Computed values

| crystal | space group | system | theory | remark | result | observed |
|---|---|---|---|---|---|---|
| Sc<sub>4</sub>In<sub>2</sub>N | I4/mmm, No. 139 | - | HSE06 | - | theoretical bandgap 0.00 eV | - |
| VZrTa<sub>2</sub>Ge<sub>2</sub> | I4mm, No. 107 | - | r2SCAN | - | formation energy from the elements -0.40 eV atom⁻¹ | - |
| Cd2Sn3O8 | C2/m | - | HSE06 | - | formation energy from the elements -1.48 eV atom⁻¹ | - |
| CoPdAg<sub>2</sub>In | P3m1, No. 156 | (0001)-plane biaxial strain: +0.8% | PBEsol | - | DOS within ~0.2 eV of E<sub>F</sub> 1.070 states/eV per atom; DOS spin polarization near E<sub>F</sub> -64.61 %; largest on-site spin moment 1.839 Bohr magnetons; total energy per atom referenced to zero strain 1.342 meV atom⁻¹; average of the two in-plane principal stresses (tension taken as positive) 1.456 GPa | - |
| ScHf<sub>4</sub>Cu | P4/mmm, No. 123 | - | r2SCAN | - | phonon-limited basal-plane resistivity at 300 K 65.30 micro-ohm cm; phonon-limited electrical resistivity ρ<sub>c</sub> at 300 K 103.3 micro-ohm cm; total EPC strength λ 0.540; electron mean free path λ (300 K) 3.197 nm | - |
| TaMo2N3 | R32 | - | OFR2 | - | cell volume per atom 10.3 A^3/atom | - |
| PdCu<sub>5</sub> | Cmmm, No. 65 | - | PET-OMat-S (machine-learned potential) | without LO-TO splitting | highest phonon wavenumber at q = 0 (without LO–TO splitting) 237 1/cm | - |
| PtPd2Si4 | R-3m | at 3 GPa | PBEsol+DMFT | - | largest local d moment surviving at long times in the paramagnet 0.012 Bohr magnetons; max. instantaneous d moment 0.784 Bohr magnetons; quasiparticle mass renormalisation 1.006 | - |
| cuprite (dicopper oxide) | - | uniaxial strain ε = -3% along [110] | B3LYP | - | theoretical bandgap 2.45 eV | unstrained Cu2O (Pn-3m): band gap 2.17 eV (0 K, direct) |
| AlB<sub>2</sub>P<sub>3</sub> | P3m1, No. 156 | 12 GPa | PBEsol | - | cell volume per atom 12.9 A^3/atom | - |
| In2Al2S2TeSe | Pm | - | PBEsol | - | static ε<sub>r</sub> 18.1 | - |
| WMn<sub>2</sub> | Fd-3m, No. 227 | - | SevenNet-l3i5 (machine-learned potential) | without LO-TO splitting | highest phonon wavenumber at q = 0 (without LO–TO splitting) 216 1/cm | - |